Simulation summary

Compound; Symmetry; System; Functional; Surface energy per unit area [J/m²]
Dy-Pt-Au compound DyPtAu; P-62m; (11-21) surface plane; r²SCAN; 1.14